DFT results

Task: estimate the r2SCAN result for YSc4N5 in C2/m (+2% biaxial strain in the (001) plane, other dimensions held).
Answer: mean distance to the nearest neighbour 2.252 Å, shortest distance from N to its first shell of neighbours 2.199 Å and longest distance from N to its first shell of neighbours 2.397 Å

Q: What does PBE give for CsBi in P21/c (+4.5% [001]/[010] shear strain)?
A: The mean distance to the nearest neighbour is 3.488 Å, the shortest distance from Bi to its first shell of neighbours is 3.068 Å and the longest distance from Bi to its first shell of neighbours is 3.107 Å.

Q: What does r2SCAN give for CaCO3 in Pnma (+1.6% biaxial strain in the (001) plane, other dimensions held)?
A: The mean distance to the nearest neighbour is 1.512 Å, the shortest distance from C to its first shell of neighbours is 1.285 Å and the longest distance from C to its first shell of neighbours is 1.298 Å.

Q: What does PBE give for TiRu in Pm-3m (same cell size and shape as TiCo)?
A: The mean distance to the nearest neighbour is 2.582 Å and the mean distance from the Ru site to its 8 nearest neighbours is 2.582 Å.

Task: estimate the PBEsol result for VOTe in Pmn21 (same cell size and shape as VOSe).
Answer: mean distance to the nearest neighbour 2.132 Å and mean distance from the Te site to its 2 nearest neighbours 2.659 Å

Task: estimate the PBE+D3(BJ) result for LiTa2O5 in Pmmn (on the lattice of LiV2O5).
Answer: mean distance to the nearest neighbour 1.897 Å and mean distance from the Ta site to its first shell of neighbours 1.819 Å

Task: estimate the PBEsol result for Mg5In3 in P3m1 (same cell size and shape as Cd5In3).
Answer: mean distance to the nearest neighbour 3.146 Å and mean distance from the Mg site to its 12 nearest neighbours 3.165 Å

Q: What does PBEsol give for Rh2Co4CuAl7 in Amm2 (+3.6% [100]/[010] shear strain)?
A: The mean distance to the nearest neighbour is 2.449 Å, the shortest distance from Rh to its first shell of neighbours is 2.459 Å and the longest distance from Rh to its first shell of neighbours is 2.954 Å.

Q: What does LDA give for Ga2SbAs in P-4m2 (+3.38% shear strain between [100] and [001])?
A: The mean distance to the nearest neighbour is 2.507 Å, the shortest distance from As to its first shell of neighbours is 2.456 Å and the longest distance from As to its first shell of neighbours is 2.491 Å.

Q: What does PBEsol give for CoPt2Ni3Si6 in P4mm (+1% (001) biaxial strain, out-of-plane dimension fixed)?
A: The mean distance to the nearest neighbour is 2.333 Å, the shortest distance from Si to its first shell of neighbours is 2.238 Å and the longest distance from Si to its first shell of neighbours is 2.839 Å.

Task: estimate the PBE result for a two-dimensional (2D) nanosheet of WMoTe4 (ε_biax = +2.4% in plane).
Answer: mean distance to the nearest neighbour 2.756 Å, height between the outermost atoms 3.564 Å, shortest distance from Te to its first shell of neighbours 2.754 Å and longest distance from Te to its first shell of neighbours 2.759 Å

Task: estimate the PBEsol result for InGaO3 in Cm (+1.5% axial strain along [010] at fixed cross-section).
Answer: mean distance to the nearest neighbour 1.946 Å, shortest distance from O to its first shell of neighbours 1.856 Å and longest distance from O to its first shell of neighbours 2.208 Å

Q: What does PBEsol give for orthorhombic perovskite NaMgF3 (+4.5% axial strain along [100] at fixed cross-section)?
A: The mean distance to the nearest neighbour is 2.061 Å, the shortest distance from Na to its first shell of neighbours is 2.312 Å and the longest distance from Na to its first shell of neighbours is 2.728 Å.

Task: estimate the PBE result for tetragonal KNbO3 (-2.4% (001) biaxial strain, out-of-plane dimension fixed).
Answer: mean distance to the nearest neighbour 2.071 Å, shortest distance from Nb to its first shell of neighbours 1.837 Å and longest distance from Nb to its first shell of neighbours 1.965 Å

Q: What does PBEsol give for Mn2Ni4ZnGe in C2/m (+2.4% axial strain along [001] at fixed cross-section)?
A: The mean distance to the nearest neighbour is 2.490 Å, the shortest distance from Mn to its first shell of neighbours is 2.484 Å and the longest distance from Mn to its first shell of neighbours is 2.682 Å.

Task: estimate the PBE result for Pb2AlNbO6 in P4/mmm (+3% axial strain along [110] at fixed cross-section).
Answer: mean distance to the nearest neighbour 2.125 Å, shortest distance from Al to its first shell of neighbours 1.954 Å and longest distance from Al to its first shell of neighbours 2.023 Å

Q: What does PBE give for a two-dimensional (2D) nanosheet of MoReSe4?
A: The mean distance to the nearest neighbour is 2.526 Å, the height between the outermost atoms is 3.576 Å, the lattice constant a is 3.251 Å, the lattice constant b is 5.789 Å and the mean distance from the Se site to its 3 nearest neighbours is 2.549 Å.

Task: estimate the PBEsol result for GeSi2C2Sn in P3m1 (+3.6% (0001) biaxial strain, out-of-plane dimension fixed).
Answer: mean distance to the nearest neighbour 2.017 Å, shortest distance from Si to its first shell of neighbours 1.874 Å and longest distance from Si to its first shell of neighbours 2.162 Å

Q: What does PBEsol give for RuS2 in Pa-3 (same cell size and shape as RuSe2)?
A: The mean distance to the nearest neighbour is 2.384 Å and the mean distance from the S site to its 4 nearest neighbours is 2.441 Å.

Q: What does PBE give for Na2WO4 in Fd-3m (+2.4% (001) biaxial strain, out-of-plane dimension fixed)?
A: The mean distance to the nearest neighbour is 1.989 Å, the shortest distance from Na to its first shell of neighbours is 2.437 Å and the longest distance from Na to its first shell of neighbours is 2.510 Å.

Q: What does PBE give for ZnSiN2 in Pna21 (same cell size and shape as ZnGeN2)?
A: The mean distance to the nearest neighbour is 1.881 Å and the mean distance from the Si site to its 4 nearest neighbours is 1.807 Å.

Task: estimate the PBEsol result for B2 CoFe (-3.6% (001) biaxial strain, out-of-plane dimension fixed).
Answer: mean distance to the nearest neighbour 2.366 Å, shortest distance from Fe to its first shell of neighbours 2.366 Å and longest distance from Fe to its first shell of neighbours 2.366 Å

Q: What does PBEsol give for CdZnO2 in R3m (same cell size and shape as MgZnO2)?
A: The mean distance to the nearest neighbour is 1.923 Å and the mean distance from the Cd site to its 4 nearest neighbours is 2.072 Å.

Q: What does r2SCAN give for CdIn2SnO6 in P-6m2 (same cell size and shape as CdIn2GeO6)?
A: The mean distance to the nearest neighbour is 2.045 Å and the mean distance from the Sn site to its 5 nearest neighbours is 1.999 Å.

Q: What does PBEsol give for MnFe2 in Fmmm (-4.5% (001) biaxial strain, out-of-plane dimension fixed)?
A: The mean distance to the nearest neighbour is 2.286 Å, the shortest distance from Mn to its first shell of neighbours is 2.286 Å and the longest distance from Mn to its first shell of neighbours is 2.379 Å.

Q: What does PBE give for HfZr4N5 in R-3m (+2% (0001) biaxial strain, out-of-plane dimension fixed)?
A: The mean distance to the nearest neighbour is 2.310 Å, the shortest distance from Zr to its first shell of neighbours is 2.317 Å and the longest distance from Zr to its first shell of neighbours is 2.362 Å.

Q: What does PBEsol give for Tl2OsCl3Br3 in Fmm2 (+3.6% (001) biaxial strain, out-of-plane dimension fixed)?
A: The mean distance to the nearest neighbour is 2.626 Å, the shortest distance from Os to its first shell of neighbours is 2.315 Å and the longest distance from Os to its first shell of neighbours is 2.476 Å.

Task: estimate the PBE result for a two-dimensional (2D) nanosheet of LiAlCl4.
Answer: mean distance to the nearest neighbour 2.354 Å, height between the outermost atoms 2.740 Å, lattice constant a 3.519 Å, lattice constant b 6.256 Å and mean distance from the Al site to its 6 nearest neighbours 2.363 Å

Task: estimate the PBE+D3(BJ) result for TaWSe4 in C2/m (+3% axial strain along [001] at fixed cross-section).
Answer: mean distance to the nearest neighbour 2.561 Å, shortest distance from Ta to its first shell of neighbours 2.577 Å and longest distance from Ta to its first shell of neighbours 2.613 Å

Task: estimate the rev-vdW-DF2 result for PbS in Fm-3m (same cell size and shape as PbSe).
Answer: mean distance to the nearest neighbour 3.083 Å and mean distance from the S site to its 6 nearest neighbours 3.083 Å

Q: What does PBEsol give for PdAuBi8 in C222 (-2.25% axial strain along [010] at fixed cross-section)?
A: The mean distance to the nearest neighbour is 2.903 Å, the shortest distance from Bi to its first shell of neighbours is 2.878 Å and the longest distance from Bi to its first shell of neighbours is 3.595 Å.

Q: What does r2SCAN give for K5CuS3 in P-62m (on the lattice of K5NaS3)?
A: The mean distance to the nearest neighbour is 2.802 Å and the mean distance from the Cu site to its 3 nearest neighbours is 2.327 Å.